Calculated properties

Crystal  Symmetry  Theory  Mean atomic volume [Å^3/atom]
RbKNaAs  F-43m  DFT (PBEsol)  29.5
Mg5CdZn4Sn2  I4/mmm  r²SCAN+D3(BJ)  19.1